Calculated properties

Compound	Space group	Case	Functional	Remark	Result
AgPbBr3	Pm	+1.2% biaxial strain in the (001) plane	sX-LDA	-	computed band gap E<sub>g</sub> 3.22 eV
rhombohedral BaAl<sub>2</sub>As<sub>2</sub>	No. 166	-	DFT-HSE06	doubtful	computed band gap E<sub>g</sub> 0.21 eV
Sc2S3	R-3c	-	r2SCAN+rVV10	-	cell volume per atom 21.0 Å3/atom
SnPbGe2	P3m1	-	DFT-r2SCAN	-	computed band gap E<sub>g</sub> 0.00 eV